TiNiAl2 in Cmcm
functional: r2SCAN+rVV10
ΔE_f: -0.54 eV atom⁻¹

Au1 Bi7 Cl48 K24 in P-1, triclinic
functional: HSEsol
theoretical energy gap including spin-orbit interaction: 2.22 eV
calculated density: 2.96 g/cm³
energy relative to the most stable decomposition products: 11 meV/atom

Ir2 Zn1 Zr1 in Cmcm, orthorhombic
functional: DFT-r2SCAN
magnetic moment per atom: 0.00 μB per atom

SrCaSc2Sb2S2 in I4/mmm
functional: DFT-r2SCAN
ΔE_f: -1.62 eV atom⁻¹

Ca1 Lu2 Te4 in R-3m, rhombohedral
functional: DFT-HSE06
theoretical minimum vertical gap between the valence and conduction bands: 2.55 eV

Hg2 P1 Rh3 in P4_132, cubic
functional: DFT-PBEsol
B_0: 187 GPa

N1 O1 Sc2 in I4_1/amd, tetragonal
functional: DFT-r2SCAN
calculated density: 4.46 g/cm³
energy relative to the most stable decomposition products: -3 meV/atom
atomization energy per atom: 6.68 eV atom⁻¹
Fermi-level density of states: 0.26 per eV per atom

O6 Pd1 S2 Sr1 in P-1, triclinic
functional: r2SCAN+rVV10
calculated density: 3.64 g/cm³
energy relative to the most stable decomposition products: 128 meV/atom
atomization energy per atom: 4.70 eV atom⁻¹

As3 Sc4 in I-43d, cubic
functional: DFT-r2SCAN
ΔE_f: -1.35 eV atom⁻¹

Ge7 Ni16 Sc6(1 1 1) surface in Fm-3m, cubic
functional: DFT-r2SCAN
surface energy per unit area: 1.81 J m-2

Hf3 O8 Ti1(0 0 1) surface in P-1, triclinic
functional: DFT-r2SCAN
adsorption energy of intact CH4 (r²SCAN): -0.13 eV

CuScO3 in Pnma
functional: DFT-r2SCAN
largest local moment: 0.84 μ_B
magnetization: 0.00 T

Li2MgF4 in P4122
functional: DFT-r2SCAN
magnetic moment per atom: 0.00 μB per atom

Ge2 Nb1 in Pnma, orthorhombic
functional: DFT (LDA)
atomic volume: 16.3 A^3/atom

F4 Mg1 Sn1 in P-1, triclinic
functional: DFT-HSE06
theoretical minimum vertical gap between the valence and conduction bands: 4.84 eV
theoretical energy gap including spin-orbit interaction: 4.64 eV

La2 O5 Si1 in Cmc2_1, orthorhombic
functional: DFT-r2SCAN
calculated density: 5.50 g/cm³
energy relative to the most stable decomposition products: 113 meV/atom
atomization energy per atom: 6.82 eV atom⁻¹

Hg in R-3m, rhombohedral
functional: DFT-r2SCAN
ΔE_f: 0.00 eV atom⁻¹

Re1 Rh3 W2 in Pmma, orthorhombic
functional: DFT-r2SCAN
B_0: 328 GPa

Sr4InAs3Te in Pbam
functional: r2SCAN+rVV10
atomic volume: 31.8 A^3/atom

ZrSnTe in P4/nmm
functional: DFT-r2SCAN
modulus of rigidity: 57 GPa
elastic modulus (E): 141 GPa

BiCuS2 in C2/m
functional: r2SCAN+D4
ΔE_f: -0.34 eV atom⁻¹
measured: BiCuS2 (Pnma): formation enthalpy -138.2 kJ/mol, or -0.3581 eV/atom (298 K, EMF)

Cu1 Mn1 S2 in I-42d, tetragonal
functional: DFT-r2SCAN
calculated density: 4.00 g/cm³
energy relative to the most stable decomposition products: 14 meV/atom
atomization energy per atom: 3.95 eV atom⁻¹
Fermi-level density of states: 0.45 per eV per atom

Bi3Sb in R-3m
functional: r2SCAN+D4
theoretical bandgap: 0.00 eV

S1 Se1 Ti4 in P4mm, tetragonal
functional: r2SCAN+rVV10
atomic volume: 17.6 A^3/atom

Al1 Ba1 O6 Sr1 Ta1(10-11) surface in P6_3/mmc, hexagonal
functional: DFT-r2SCAN
surface energy per unit area: 1.56 J m-2

Ni6 Pt5 Ru1 in P4/mmm, tetragonal
functional: DFT-r2SCAN
ΔE_f: -0.07 eV atom⁻¹

O2 Se1 in Pbcm, orthorhombic
functional: r2SCAN+rVV10
calculated density: 4.40 g/cm³
atomization energy per atom: 3.52 eV atom⁻¹
measured: O2 Se1 (selenolite, tetragonal, P42/mbc): density 4.161 g/cm³ (299 K, X-ray diffraction)

Be2 In1 N4 Ta1 in I-42m, tetragonal
functional: r2SCAN+rVV10
magnetic moment per atom: 0.00 μB per atom

Au1 Pd1 Tl3(11-20) surface in P3m1, trigonal, slab: large
functional: DFT-r2SCAN
H adsorption energy (r2SCAN): 0.15 eV
r2SCAN-calculated adsorption energy E_ads for CO: -0.70 eV
r2SCAN adsorption energy of H relative to that of CO: 0.85 eV

CrNb2AsTe3 in P21/m
functional: DFT-r2SCAN
atomic volume: 24.6 A^3/atom

Rh1 Sb1 Zr1(1 0 1) surface in Pnma, orthorhombic
functional: DFT-r2SCAN
surface energy per unit area: 1.36 J m-2

Dy2Ru2BeSi3 in Amm2
functional: DFT-r2SCAN
energy relative to the most stable decomposition products: 53 meV/atom
Fermi-level density of states: 0.60 per eV per atom